## monoclinic BiBr₂I₄Mo (C2, monoclinic), temperature: 300
PET-OMat, anharmonic (SCPH), static frequency at 300 K, on a structure that the potential relaxed and DFT didn't results
static SCPH frequency of the lowest zone-center optical mode at room temperature using an MLIP: 17 cm-1